compound & symmetry & case & method & remark & result \\
\hline
ZrSeTe & - & sheet, two layers, turned 180°, Te over a hollow & HSEsol & - & calculated band gap 0.6 eV \\
tetragonal Nb$_2$ScLaO$_8$ & I$\bar{4}$ & - & PBEsol & - & lattice constant a 5.187 Å; lattice constant c 10.91 Å; density 5.628 g/cm³; mean distance to the nearest neighbour 1.951 Å; mean distance from Nb to its 4 nearest neighbours 1.875 Å \\
Ga4N2PAs & Pm & - & PBEsol & - & density of states within about 0.4 eV of the Fermi level 0.109 states/eV per atom \\
orthorhombic HfGeSi$_2$O$_8$ & Pmm2 & 2/2 superlattice & PBE & doubtful: it includes the strain energy of another functional's geometry & formation energy -2.5 eV/atom \\
ZrS$_2$ & - & sheet, two monolayers stacked with a 180° twist, sulfur above sulfur & PET-MAD-S 1.6+D3(BJ) (machine-learned potential) & - & binding energy of the two layers 0.234 J/m² \\
TiSe$_2$ & - & sheet, bilayer, parallel stacking, Se over Se & PBE+D3(BJ) & - & lattice constant a 3.444 Å; mean distance to the nearest neighbour 2.565 Å; height between the outermost atoms 9.971 Å; spacing of the two layers' centres 6.718 Å \\
PtClBr & - & sheet, bilayer, 180° twist, Br on top of Pt & r²SCAN+rVV10 & doubtful & work function 5.4 eV \\
ordered GaSe$_{0.5}$S$_{0.5}$ & - & sheet, bilayer, 180° twist, Se on top of Ga & LDA & - & binding energy of the two layers 0.155 J/m² \\